Calculated properties

formula & symmetry & case & functional & remark & RPA mean reaction energy for full H2 release [eV per molecule] \\
\hline
NaLaMgH6 & P3 & - & the RPA on a reaction (on r2SCAN's orbitals, with some energies from r2SCAN) & from its rivals & 1.21 \\
Rb3Ir2H9 & P63/mmc, no. 194 & - & the RPA on a reaction (on r2SCAN's orbitals) & - & 0.94 \\
NaAlH4 & I41/a & - & the RPA on a reaction (on r2SCAN's orbitals) & - & 0.74 \\
Rb3Mg2H7 & I4/mmm, no. 139 & - & the RPA on a reaction (on r2SCAN's orbitals, with some energies from r2SCAN) & from its rivals & 1.20 \\
K2NiH5 & P4/mmm, no. 123 & reaction: emptying_H2 & the RPA on a reaction (on r2SCAN's orbitals, with some energies from r2SCAN) & from its rivals & 0.64 \\
double perovskite Na2LiAlH6 & - & - & the RPA on a reaction (on r2SCAN's orbitals) & - & 0.94 \\
Li2B12H12 & Fm-3 & - & the RPA on a reaction (on r2SCAN's orbitals, with some energies from r2SCAN) & from its rivals & 0.95 \\
LaMg2H7 & P41212, no. 92 & - & the RPA on a reaction (on r2SCAN's orbitals) & - & 1.02 \\
lithium tetrahydroborate & Ama2, no. 40 & - & the RPA on a reaction (on r2SCAN's orbitals, with some energies from r2SCAN) & from its rivals & 0.86 \\